DFT results

fluorinated β-Ga$_2$O$_3$(010) with surface densities of 2.9 nm⁻² terminal F and 8.7 nm⁻² bridging F, etch step *GaF3 + *O + HF(g) + H2O(g) → *GaF3-F + *O-H + H2O(g) (HF splitting its H-F bond over GaF3 and O, with H2O as the proton's relay), periodic slab with a lateral area of 1.37 nm² by r2SCAN+rVV10 (remark: not checked against measurements; the product is barely a minimum; the surface is metastable, as it has a lower form) -> reaction energy ΔE$_r$ (free reactants to adsorbed products, desorption excluded) -1.90 eV, energy required to desorb the volatile reaction product 0.94 eV
LaF$_3$ (0001), ligand transfer F* + SiHCl3 → Cl* + SiHFCl2, which hands Cl to a top La atom (originally bonded to 9 F), lateral cell area of 1.33 nm² by r2SCAN+rVV10 (remark: not checked against measurements; other bonds change too) -> energy change from the most tightly bound state found to the separated products 0.74 eV
amorphous SiOCN with 11 at.% H (Si$_{40}$O$_{40}$N$_{18}$C$_{10}$H$_{14}$ model), reaction Si-N + CH3OH → Si-OCH3 + H-N of one molecule with one Si-N bond, attack on Si bonded to 1 O and 3 N, at one 1.74 Å bond chosen for a low-energy TS, the leaving N linking 3 Si with angles of 110° and 115° to that bond by rev-vdW-DF2 on r2SCAN+rVV10 geometries (remark: the same calculation in r2SCAN+rVV10 missed its lab check on reaction energies; the glass is a bond-switching model; the attacked bond doesn't fully break) -> net reaction energy E$_{rxn}$ (reference: molecule in vacuum and empty glass matrix, negative values favorable) -0.19 eV
Ge(001)-(2×1):H surface, apart from the reacting sites, reaction Si3H8(g) → Si2H5* + SiH3* (dissociative adsorption; Si2H5 goes to the Ge atom and SiH3 to the Sn atom) at the two atoms of one dimer (bare Ge and bare Sn), 2.56 nm² slab cell by RPBE//r2SCAN+rVV10 (remark: not checked against measurements; one fragment hasn't reached its own site; other bonds change too) -> ΔE$_{rxn}$ from the separated reactants to the product 0.83 eV
reaction of adsorbed Ti(CH$_3$)Cl$_3$ with adsorbed SiCl$_3$ to adsorbed Ti(CH$_3$)Cl$_2$ and adsorbed SiCl$_4$ on Si/Ti-terminated C54-TiSi$_2$(131) (axes a < b < c) by rev-vdW-DF2 (remark: this method puts whole depositions too far uphill) -> ΔE$_{rxn}$ (species adsorbed separately) 1.66 eV
F/Ge(111) at a coverage of one F on every top-layer Ge atom, etch step (*Ge)GeF3 + H2O(g) → *GeH + GeF3(OH)(g) (H2O breaking the last Ge-Ge back bond; once the site has reacted with 2 F2), periodic slab with a lateral area of 1.25 nm² by HSE06-D3(BJ)//r2SCAN+rVV10 (remark: not checked against measurements; an adsorbed atom starts beneath the surface; may include the relief of strain in an etched pit; other bonds change too) -> overall reaction energy (isolated reactants to isolated products) 0.03 eV, reaction energy ΔE$_r$ (free reactants to adsorbed products, desorption excluded) -0.57 eV, energy required to desorb the volatile reaction product 0.60 eV
fluorinated α-Al$_2$O$_3$(0001) with 15.3×10¹⁴ F/cm², ligand transfer F* + SiFCl3 → Cl* + SiF2Cl2, which hands Cl to a top Al atom (originally bonded to 3 O and 3 F), lateral cell area of 1.37 nm² by r2SCAN+rVV10 (remark: not checked against measurements; a surface atom is also pulled from its site; the product has a lower form) -> overall reaction energy, separated reactants to separated products 2.74 eV, desorption energy of the gaseous reaction product 0.90 eV
α-cristobalite SiO$_2$(101) with single silanols (one OH per surface Si) at 4.9 per nm², reaction O-Sb(NMe2)2* + O → O-Sb(NMe2)(NMeCH2)* + OH (hydrogen abstraction by a radical; following O-H* + Sb(NMe2)3 → O-Sb(NMe2)2* + HNMe2; the grafted Sb is bonded to one O of the surface), 1.63 nm² slab cell by HSE06-D3(BJ)//r2SCAN+rVV10 (remark: not checked against measurements) -> reaction energy ΔE, separated reactants → separated products -0.56 eV